Simulation summary

Ruddlesden-Popper Ca2HfO4, (001) film at -2% biaxial strain, space group Pbca | PBEsol (remark: not checked against measurements) | lowest zone-centre optical mode frequency (28-atom cell, LO–TO splitting neglected) 66 1/cm | frequency of the highest zone-center optical mode (28 atoms per cell, no LO/TO splitting) 799 1/cm
molecule of N2 occupying an interstice of an amorphous InGaZnO4 network quenched at 3 kelvin per picosecond, at a site beside a void where it rests at charge 0 as an N2 molecule, with N bonded to Zn at 2.18 Å, and N bonded to In at 2.42 Å, Fermi level at the conduction band minimum, against N2 gas | r2SCAN (remark: a learned potential made the glass; not checked against measurements; without dispersion; one site in one model) | E_form, charge state 0 1.14 eV
MoO(OH) + OH dissociation channel of the isolated MoO(OH)2 molecule | ωB97M-V//ωB97X-D3(BJ) (remark: not checked against measurements; a ground state's spin is unsure) | bond dissociation energy at 0 K 4.39 eV
one chromium atom on free-standing graphene with a single carbon vacancy whose 3 rim atoms are replaced by nitrogen | r2SCAN+rVV10 (remark: this method missed its lab check; the saddle is unconfirmed) | penetration transition-state energy vs. free atom -1.91 eV | transition-state energy for passing through the sheet, relative to bulk Cr 1.84 eV | energy at the top of the pass-through path measured from the adatom state on the pristine monolayer -1.49 eV
the gas-phase dissociation SiH3(OPh) → SiH2(OPh) + H | ωB97M-V//ωB97X-D3(BJ) (remark: not checked against measurements) | bond dissociation energy at 0 K 3.96 eV
In-Ga-Zn oxide (amorphous, 1:2:1 metal atomic ratio), Zn atom (neighbours O at 1.92, 1.94, 2.05 and 2.23 Å; nearest metal Zn at 2.90 Å; 2.14 Å from the defect) at an O vacancy (charge +1; the missing O was bonded to 1 In, 1 Ga and 1 Zn; nearest metals Ga at 1.9 Å, In at 2.1 Å, Zn at 2.1 Å, Zn at 3.4 Å and Ga at 3.5 Å) | LAK on r2SCAN geometries (remark: not checked against measurements; a learned potential made the glass; the isotropic part lacks core polarization; this form is never the stable one in HSE06) | a_iso(⁶⁷Zn) 20.8 MHz | ⁶⁷Zn HFC tensor principal value of least magnitude 18.3 MHz | zinc-67 principal hyperfine parameter A of intermediate magnitude 19.3 MHz | principal value of A(⁶⁷Zn) with the largest magnitude 24.8 MHz
bare NiSi(010), in the setting Pnma, whose b is the shortest axis, Cl atom (bonded to S, and to Ni of the surface; one of 2 alike) of intact adsorbed SOCl2, coverage 0.89 per nm² | PBEsol ΔSCF on r2SCAN+rVV10 geometries (remark: not checked against measurements; the thin slab distorts; the surface is metastable, as it has a lower form; at best metastable, as a reacted form is lower) | ΔEB(Cl 2p3/2) relative to S-bonded Cl in SOCl2 gas with the surface's pre-adsorption work function added -3.50 eV
HCl-adsorbed a-Al2O3 (5.4 HCl/nm², initially bare surface), removal of one surface atom as H2O(g), surface unit cell of 1.11 nm² | HSE06//r2SCAN+rVV10 (remark: not checked against measurements; a rebuilt layer, which a real surface needn't reach; an upper bound; one patch of a glass that a learned potential made) | ΔE_removal at the most favorable site found, with any ligands drawn from the surface 1.04 eV